Within r2SCAN+DMFT at 600 K with no U on the anions, paramagnetic, from the conductivity under 0.5 eV, IrMgO₄ in P2/c (double counting: following, bands: r2scan, kelvin: 600, wavelength: 633) (remark: as a metal, which may be false) is found to have a plasma energy of the conductivity under 0.5 eV by DMFT of 3.11 eV. MnFeGa in Pnma (j: 0.3, double counting: fixed, bands: r2scan, kelvin: 600, wavelength: 5000) was studied in r2SCAN+DMFT at 600 K with J = 0.3 eV and a fixed double counting, paramagnetic, from the conductivity under 0.5 eV, where its plasma energy of the conductivity under 0.5 eV by DMFT equals 4.39 eV. Bi2NiO6 in P42/mnm (double counting: following, bands: r2scan, kelvin: 600, wavelength: 633) was studied in r2SCAN+DMFT at 600 K with a U on the anions, paramagnetic, from the conductivity under 0.5 eV (remark: as a metal, which may be false), where its plasma energy of the conductivity under 0.5 eV by DMFT equals 0.64 eV. FeSi-type manganese monosilicide was studied in r2SCAN+DMFT at 600 K with a fixed double counting, paramagnetic, from the conductivity under 0.5 eV, where its plasma energy of the conductivity under 0.5 eV by DMFT equals 3.14 eV.